Computed values

| crystal | space group | system | method | remark | result |
|---|---|---|---|---|---|
| As2Cs2Ga2O | C2/m, #12 | +2.25% [100]/[010] shear strain | DFT-r2SCAN | - | minimum optical phonon frequency ω_min at the Γ point (imaginary modes negative) 49.27 cm-1 |
| BiGeSeTe2 | C2, #5 | - | PET-OMat-S+D3(BJ) (machine-learned potential) | - | minimum optical phonon frequency ω_min at the Γ point (imaginary modes negative) 19.84 cm-1 |
| Cd3Mg3Se5Te | P3m1, #156 | uniaxial strain ε = -0.8% along [0001] | DFT-HSE06 | - | minimum optical phonon frequency ω_min at the Γ point (imaginary modes negative) 23.50 cm-1 |
| AgMg2Y | F-43m, #216 | - | DFT (LDA) | - | minimum optical phonon frequency ω_min at the Γ point (imaginary modes negative) 109.3 cm-1 |
| Cl3InK | R3, #146 | +1% (0001) biaxial strain, out-of-plane dimension fixed | DFT-r2SCAN | - | minimum optical phonon frequency ω_min at the Γ point (imaginary modes negative) 49.03 cm-1; mean clamped-ion dielectric constant 3.054; orientationally averaged refractive index in the long-wavelength limit 1.748 |
| BrCoO6Sr | P312, #149 | uniaxial strain ε = +0.5% along [0001] | DFT-PBEsol | - | minimum optical phonon frequency ω_min at the Γ point (imaginary modes negative) 122.3 cm-1 |
| Hg2S3Se2Zn3 | R3m, #160 | - | DFT-PBEsol | - | minimum optical phonon frequency ω_min at the Γ point (imaginary modes negative) 20.84 cm-1 |
| F6MoV | R-3, #148 | uniaxial strain ε = +0.75% along [11-20] | DFT-HSE06 | - | minimum optical phonon frequency ω_min at the Γ point (imaginary modes negative) 98.59 cm-1 |
| As4NbS4Ta3 | Pm, #6 | - | MACE-MPA-0 (machine-learned potential) | - | minimum optical phonon frequency ω_min at the Γ point (imaginary modes negative) 56.64 cm-1 |
| BaPdSiZn2 | I4mm, #107 | +3% [110]/[001] shear strain | DFT-r2SCAN | - | minimum optical phonon frequency ω_min at the Γ point (imaginary modes negative) 78.53 cm-1 |
| As3B6PSb2 | P3m1, #156 | - | DFT-r2SCAN | - | minimum optical phonon frequency ω_min at the Γ point (imaginary modes negative) 68.41 cm-1; lattice thermal conductivity at room temperature, averaged over x, y and z 231.1 W/mK; κL (⊥ c, 300 K) 310.3 W/mK; average lattice thermal conductivity of the isotopically pure crystal at room temperature 274.2 W/mK |
| AlGa2Ni2 | P-3m1, #164 | (0001)-plane biaxial strain: -0.5% | DFT-PBEsol | - | minimum optical phonon frequency ω_min at the Γ point (imaginary modes negative) 151.8 cm-1 |
| yuanjiangite (AuSn) | - | - | SG4 | - | minimum optical phonon frequency ω_min at the Γ point (imaginary modes negative) 55.48 cm-1 |
| gamma-O3W | - | uniaxial strain ε = +3% along [010] | DFT-HSE06 | doubtful: the cells may differ in a second way, such as a distortion that only some of them made, so their differences needn't come from the stated change | minimum optical phonon frequency ω_min at the Γ point (imaginary modes negative) 32.56 cm-1 |
| AuBiCa2 | Fm-3m, #225 | -2.25% (001) biaxial strain, out-of-plane dimension fixed | DFT-PBEsol | - | minimum optical phonon frequency ω_min at the Γ point (imaginary modes negative) 39.06 cm-1 |
| Cd7S6Se | R3m, #160 | - | DFT-PBEsol | - | minimum optical phonon frequency ω_min at the Γ point (imaginary modes negative) 21.31 cm-1 |
| LaCdZnAl2 | I-4m2 | - | PET-MAD-S 1.6 (machine-learned potential) | - | minimum optical phonon frequency ω_min at the Γ point (imaginary modes negative) 67.86 cm-1 |
| SiTiV | P4/nmm, #129 | - | DFT-PBEsol | - | minimum optical phonon frequency ω_min at the Γ point (imaginary modes negative) 133.8 cm-1; phonon-limited in-plane resistivity ρab at room temperature 24.36 μΩ-cm; c-axis electron-phonon resistivity at room temperature 50.13 μΩ-cm; EPC constant λ 0.414; electron mean free path λ (300 K) 4.194 nm |
| LaInCN2O2 | P3m1 | on the lattice of LaYCN2O2 | DFT-r2SCAN | - | minimum optical phonon frequency ω_min at the Γ point (imaginary modes negative) 73.34 cm-1; mean clamped-ion dielectric constant 4.470; orientationally averaged refractive index in the long-wavelength limit 2.114; birefringence Δn (ne − no) 0.319 |
| Cr2Mn | Cmcm | -0.8% biaxial strain in the (010) plane | DFT-r2SCAN | - | minimum optical phonon frequency ω_min at the Γ point (imaginary modes negative) 145.2 cm-1 |
| cubic BaSi2 | - | - | DFT-PBEsol | - | minimum optical phonon frequency ω_min at the Γ point (imaginary modes negative) 54.51 cm-1 |
| Bi2SnZn | I-42d, #122 | uniaxial strain ε = -1.5% along [001] | PET-OMat-S (machine-learned potential) | - | minimum optical phonon frequency ω_min at the Γ point (imaginary modes negative) 31.40 cm-1 |
| Al2GaP3 | P3m1, #156 | (0001)-plane biaxial strain: -2.4% | DFT-r2SCAN | - | minimum optical phonon frequency ω_min at the Γ point (imaginary modes negative) 88.44 cm-1; lattice thermal conductivity at room temperature, averaged over x, y and z 55.44 W/mK; κL (⊥ c, 300 K) 62.61 W/mK; c-axis lattice thermal conductivity at room temperature 41.10 W/mK; average lattice thermal conductivity of the isotopically pure crystal at room temperature 57.05 W/mK |
| AlAu2Y | Fm-3m, #225 | lattice fixed to that of YAu2In | DFT (LDA) | - | minimum optical phonon frequency ω_min at the Γ point (imaginary modes negative) 56.40 cm-1 |